Computed values

Q: What does DD-PBE0 on HSE06 geometries give for Hf-site Lu (LuHf) in m-hafnium oxide (charge 0, spin 1/2, about C1 symmetry, nucleus: Hf with 7 O at 2.04 to 2.20 Å, 2.11 Å from the atom with the most spin) (remark: a lower, rearranged state exists)?
A: The N↑ − N↓ in the atom's Voronoi cell is -0.015 electrons.

Task: estimate the r²SCAN on HSE06 geometries result for Zn on Sn's site in rutile SnO2 (P42/mnm) (charge +2, spin 2, about C2v symmetry, nucleus: Sn with 6 O at 2.04 to 2.07 Å, 4.71 Å from the atom with the most spin, mean of 2 alike) (remark: a lower, rearranged state exists).
Answer: N↑ − N↓ in the atom's Voronoi cell -0.001 electrons